Q: What does r2SCAN+rVV10 with HSE06 band edges give for the Fm-3m YB12(111)/Fm-3m Na2Te(111) contact (remark: this method failed a lab check: a barrier's change between two metals on one substrate)?
A: The Schottky barrier height for electrons is 2.02 eV and the Schottky barrier height for holes is 0.698 eV.

Q: What does r2SCAN+rVV10 with HSE06 band edges give for 1L-GeS in contact with VN(100) (remark: this method failed a lab check: a barrier's change between two contacts, against spectra)?
A: The Schottky barrier height for electrons is 0.412 eV and the Schottky barrier height for holes is 1.99 eV.

Q: What does r2SCAN+rVV10 with HSE06 band edges give for the Immm V3B4(001)/P4_2/mnm SnO2(110) contact (remark: this method failed a lab check: a barrier's change between two metals on one substrate)?
A: The Schottky barrier height for electrons is -0.358 eV and the Schottky barrier height for holes is 3.21 eV.

Q: What does r2SCAN with HSE06 band edges give for a PtGe2/GaSb(100) Schottky contact (remark: this method failed a lab check: a barrier's change between two contacts on one III–V crystal; this method failed a lab check: a barrier's change between two nitrides or other such compounds on Si or Ge)?
A: The Schottky barrier height for electrons is 0.399 eV and the Schottky barrier height for holes is 0.139 eV.